hexagonal 2H-WS2 (P63/mmc) with S sites 1.56% occupied by N (5.7×10²⁰ dopants/cm³), bulk layered compound, periodic impurities in the neutral charge state, lattice vectors from r2SCAN+rVV10 before doping, SOC off by TASK on r2SCAN+rVV10 geometries (remark: the same calculation in HSE06 missed its lab check) -> calculated change in the band gap (undoped host with as many holes in jellium) 0.004 eV, optical effective mass (undoped host with as many holes in jellium) 0.740 m_e, unscreened plasma energy (undoped host with as many holes in jellium) 1.03 eV
the first transition state in the aqueous cleavage of the Si-O bond of Si((CH2)3NH2)(OH)2-OSiH3 (a cluster model of a low-k film or a silane's monolayer) by HF, 3 further explicit waters, etchant at 1 mol/L, associative path; at this point: Si-F forms by ωB97M-V/SMD//B3LYP-D4 -> Si-O Wiberg bond order (bond to the leaving group) 0.63, intrinsic atomic orbital charge on the central Si 1.79 e, intrinsic atomic orbital charge on the leaving O -1.03 e, Si-F Wiberg bond order (forming bond) 0.21
a-In–Ga–Zn–O with cation ratio In:Ga:Zn = 2:1:1, Ga atom (bonded to 4 O at 1.80 to 1.90 Å), pristine structure from quench run 5 by LAK on r2SCAN geometries (remark: such values missed their lab check; a learned potential made the glass) -> quadrupole coupling C_Q of ⁷¹Ga 25.0 MHz
low-density a-InGaZnO4 model with ρ = 5.24 g·cm⁻³, Ga atom (bonded to 4 O; 3.24 Å from the defect) at an O vacancy holding two H (charge 0; as two H on metals; the missing O was bonded to 2 In and 1 Ga; nearest metals Ga at 1.8 Å, In at 2.3 Å, In at 2.4 Å, Ga at 3.2 Å and Ga at 3.4 Å) by HSE06 on r2SCAN geometries (remark: such values missed their lab check; a learned potential made the glass) -> quadrupole coupling C_Q of ⁷¹Ga -16.6 MHz
elementary step HCpEt* → CpEt* + H* on the (111) surface of nickel, EtCpH: 1-ethylcyclopentadiene by optB88-vdW//rev-vdW-DF2 (remark: the same calculation in rev-vdW-DF2 missed its lab check) -> activation barrier from the adsorbed reactant 0.38 eV, energy of the transition state relative to the gas-phase reactant -1.35 eV
gas-phase reaction Mo(C2Me2)(CO)5 → Mo(CO)5 + butyne, C2Me2: 2-butyne, butyne: 2-butyne by PBE0-D3(BJ) (remark: this method missed its lab check) -> bond dissociation enthalpy at 298 K 107.1 kJ/mol, reaction entropy at 298 K and 1 bar 162 J/(mol K)
am-SiO2 with a surface OH concentration of 4.1 per nm², C atom (bonded to 3 H and N; one of 8 alike) of intact adsorbed Zr(NMe2)4, coverage 0.69 × 10¹⁴ cm⁻² by r2SCAN ΔSCF on r2SCAN+rVV10 geometries (remark: its lab check passed, but had no case like this; one small patch, and a learned potential made the glass; the surface is metastable, as it has a lower form; at best metastable, as a reacted form is lower) -> core-level C 1s binding energy (from the vacuum level of the adsorbate-free surface, calibrated to one measured line) 290.72 eV
dissociative electron attachment to gas-phase NbFCl yielding F⁻ and NbCl by ωB97M-V//ωB97X-D3(BJ) (remark: not checked against measurements) -> thermochemical threshold energy at 0 K 3.10 eV
AlN(10-10), with one NH2 on each top Al and one H on each top N, band of the antisymmetric N-H stretch of NH2 bonded to Al (one mode per cell) at the reacting site after the step N-H* + Hf(NEtMe)4 → N-Hf(NEtMe)3* + HNEtMe, 0.9 nm² cell by r2SCAN+rVV10 (remark: the product may have lower forms) -> mean length of the stretching bonds 1.012 Å
ReSi (space group P2_13, No. 198), relaxed using the r2SCAN functional by PBEsol + Boltzmann transport with a constant mean free path (remark: the same calculation in r2SCAN missed its lab check; the mean Hall coefficient's sign depends on the scattering that is assumed) -> ordinary weak-field Hall coefficient at 295 K (negative if electron-like) 0.250 ×10⁻¹⁰ m³/C
β-Si3N4(0001) with 6.0 NH2 and 6.0 NH per nm², after replacing 0.7 NH2 per nm² by Cl, cell area 1.50 nm² by rev-vdW-DF2//r2SCAN+rVV10 -> shift of the vacuum level from the unmodified surface (against the potential deep in the slab) 0.27 eV
interstitial H in amorphous Ga-Zn oxide (Ga:Zn = 2:1), 168-atom sample no. 4, Fermi level at the conduction band minimum, against ½H2 by DD-PBE0 (remark: a learned potential made the glass; not checked against measurements) -> formation energy at the most stable site (charge +1) 0.05 eV, formation energy at the most stable site (charge -1, counting only the hydride at -1) -0.47 eV
Co(CO)3(NO)(a) → Co(CO)3(a) + NO(a) at the Si-terminated CoSi2(111) surface by r2SCAN+rVV10//rev-vdW-DF2 (remark: the same calculation in rev-vdW-DF2 missed its lab check; the path may rise further; only an estimate, as no saddle converged) -> activation barrier from the adsorbed reactant 0.41 eV, energy of the transition state relative to the gas-phase reactant -0.05 eV
aqueous-phase scission of the germanium–silicon bond in Ge(SiH3)(OH)2-SiH3 (a molecular model for SiGe) by the HF2⁻ ion, no further explicit waters, etchant at 1 mol/L, associative path by ωB97M-V/SMD//B3LYP-D4 (remark: this method missed its lab check; the change with temperature is unreliable; with so few waters the separated reactants lie too high, so the etchant seems too reactive; ωB97M-V's barriers for Ge and SiGe are far above those from measured etch rates) -> Gibbs energy barrier at 80 °C (largest rise from the reactants or any minimum reached first) 122.6 kJ/mol, log10 of the Eyring rate per bond in s⁻¹ (80 °C, 1 mol/L of etchant) -5.3
Rh (space group Fm-3m, No. 225), substitutional Au on the Rh site at the 1/2⟨110⟩ 60° dislocation, dislocation with b = 1/2⟨110⟩ lying along ⟨110⟩ in the (111) slip plane, defect–image distance 8.0 Å along the line by RPBE on PBEsol geometries (remark: the same calculation in r2SCAN missed its lab check in other metals) -> binding energy to the dislocation (positive if they attract) 0.43 eV
thermal atomic layer deposition of NiSi from NiCl2 followed by SiH3CH3 on the mixed Ni/Si-terminated NiSi(111) surface, doses: 10 Pa for 2 s then 100 Pa for 10 s, with 5 s purges by a mean-field microkinetic model on rev-vdW-DF2 (worse than guessing on published processes) (remark: this model missed its lab check; growth from the precursor alone may be false; saturation is unsure, as dense layers rebuild the surface; by-products leave only because the model's crowding weakens their binding; unlimited, CVD-like growth from an endless supply of gas, off the film's composition, with solid C favoured) -> net Ni growth per cycle (300 °C) 17 atoms/nm², net Si growth per cycle (300 °C) 0.18 atoms/nm², net Ni growth per cycle (400 °C) 25 atoms/nm², net Si growth per cycle (400 °C) 0.52 atoms/nm²